When the (110) surface of zinc-blende InP (F-43m) (4.2 Å film) is calculated with HSE06@PBE, the electron affinity χ is 3.35 eV. Experiment gives it an electron affinity of 4.38 eV (single crystal, (110) face, photoelectric threshold minus gap). When MgSn2O3 (P21/m) is calculated with r²SCANh, the computed max. energy gap near EF is 1.518 eV and the computed energy separation between the highest filled and lowest empty states is 1.518 eV.